Simulation summary

InGaZnO4 in the amorphous phase, O atom (bonded to 1 In, 1 Ga and 1 Zn; 2.93 Å from the defect) at interstitial H (charge -1; as a hydroxyl; nearest metals Zn at 2.6 Å, Zn at 2.7 Å, In at 2.7 Å, Ga at 3.1 Å and Ga at 3.3 Å); LAK on r2SCAN geometries (remark: such values missed their lab check; a learned potential made the glass; metals trap two of the electrons, and in HSE06 such forms are almost never as stable as charge +1; includes a lasting rearrangement of the glass); oxygen-17 quadrupolar coupling C_Q 4.06 MHz